hydroxyl-covered monoclinic ZrO<sub>2</sub>(001) with a bridging OH density of 7.5 × 10¹⁴ cm⁻², O atom (in C4H10AlO; bonded to C and Al, and to Zr of the surface) of the adsorbed product of the step O-H* + AlMe2(OiPr) → O-AlMe(OiPr)* + CH4, coverage 0.93 per nm² | r²SCAN+rVV10 (remark: the product may have lower forms) | r(O-C) 1.44 Å | r(O-Al) 1.86 Å | bond length between adsorbate O and surface Zr 2.22 Å | vertical offset Δz from the highest non-H atom of the pre-adsorption surface 0.8 Å
HfO<sub>2</sub>(-111) (monoclinic, clean surface), O atom (bonded to C and Si, and to Hf of the surface) of intact adsorbed SiMe3(OMe), coverage 0.76 per nm² | r²SCAN+rVV10 | r(O-C) 1.45 Å | r(O-Si) 1.70 Å | bond length between adsorbate O and surface Hf 2.34 Å | vertical offset Δz from the highest non-H atom of the pre-adsorption surface 1.3 Å